Simulation summary

With SCAN, we obtain for the (110) surface plane of rock-salt yttrium nitride (thickness t = 5.1 Å) a WF of 2.78 eV.

Calculations on a thin (100)-oriented layer of ThNi (thickness ~14 Å, La replacing the outermost Th atoms) with r²SCAN yield a WF of 2.26 eV.

Calculations on a 2D form of FeCoP2S6 (space group C2) (1L nanosheet) with LDA yield a WF of 5.04 eV.

With r²SCAN, we obtain for a thin (101)-oriented layer of Al2Cu (thickness ~8 Å, Rh replacing the outermost Cu atoms) a WF of 4.73 eV.